First-principles data

* MoO$_{2}$(CH$_{3}$)I + H → MoO$_{2}$I + CH$_{4}$ reaction with all species adsorbed on Mo(321): RPBE//rev-vdW-DF2 (remark: this method puts whole depositions too far uphill) reaction energy with each species adsorbed separately 0.44 eV
* (110) surface of tungsten carrying 0.9 Br per nm² on the terrace, etch step *WBr3 + *Br → WBr4(g) (the W is an adatom, and takes Br from the terrace), 1.13 nm² cell: RPBE//r2SCAN+rVV10 (remark: not checked against measurements; the initial surface has a lower form; the open-shell product is less sure) reaction energy with the separated products as the final state 3.86 eV
* the reaction Mo(NH2)F6* → MoF6* + NH2* on Mo/N-terminated β-Mo2N(001): r2SCAN+rVV10//rev-vdW-DF2 (remark: this method puts whole depositions too far uphill; may include the slab's own magnetism) reaction energy with each species adsorbed separately -0.64 eV
* amorphous SiO$_{2}$ with a surface F density of 4.1 nm⁻², reaction F* + HfCl4 → Cl* + HfFCl3, 1.45 nm² cell: rev-vdW-DF2//r2SCAN+rVV10 (remark: not checked against measurements; one patch of a glass that a learned potential made; the slab has a lower form) reaction energy from the separated reactants to the adsorbed products 0.03 eV, reaction energy to the fully separated products, referenced to the separated reactants 0.28 eV, E$_{des}$ of the gaseous product 0.25 eV